Computed values

formula & space group & case & functional & remark & surface energy γ [J/m2] \\
\hline
Fe6AlGe & P4/mmm & (102) surface & DFT-r2SCAN & - & 2.1 \\
tetragonal CaY$_{2}$Ge$_{4}$O$_{12}$(111) & P4/nbm & - & r2SCAN+rVV10 & perhaps lowered by a distortion & 1.4 \\
trigonal Fe$_{2}$Co$_{3}$Ge(0001) & P$\bar{3}$m1 & - & DFT-r2SCAN & - & 2.2 \\
orthorhombic CsSmCdSe$_{3}$(041) & Cmcm & - & r2SCAN+rVV10 & - & 0.5 \\
rock-salt titanium monoxide(111) & - & - & DFT-r2SCAN & perhaps lowered by a distortion & 0.9 \\
Hf7ZrO16 & P-1 & (1-31) surface & DFT-r2SCAN & - & 1.4 \\
orthorhombic Ca$_{3}$CdO$_{4}$(021) & Pmmn & - & DFT-r2SCAN & - & 0.8 \\
cubic CaPb$_{3}$Se$_{4}$(110) & Pm$\bar{3}$m & - & r2SCAN+rVV10 & - & 0.5 \\
tetragonal SrNiSn$_{3}$(100) & I4mm & non-spin-polarized & DFT-r2SCAN & - & 0.6 \\
monoclinic Na$_{2}$LiAlF$_{6}$(011) & P2$_{1}$/c & - & r2SCAN+rVV10 & - & 0.7 \\
rhombohedral lithium metavanadate(10$\bar{1}$4) & R$\bar{3}$ & - & DFT-r2SCAN & - & 0.5 \\
tetragonal Cu$_{8}$Ge(301) & I4/mmm & - & DFT-r2SCAN & - & 1.4 \\
tetragonal Cd$_{3}$MnTe$_{4}$(110) & I$\bar{4}$2m & - & DFT-r2SCAN & - & 0.3 \\
Sc3BO6 & Cmc21 & (111) surface & DFT-r2SCAN & - & 1.2 \\
SnAs2S6 & R3 & (11-20) surface & r2SCAN+rVV10 & - & 0.3 \\
Y5ZnTe4 & I4/m & (001) surface & DFT-r2SCAN & - & 0.5 \\